compound	symmetry	method	result
Hf3Zr2Al	Cmmm	r²SCAN	nearest-neighbour Hf–Al distance 3.08 angstrom; nearest-neighbour Hf–Zr distance 3.08 angstrom
orthorhombic Co1 Nb1	No. 63	r²SCAN	nearest-neighbour Nb–Co distance 2.57 angstrom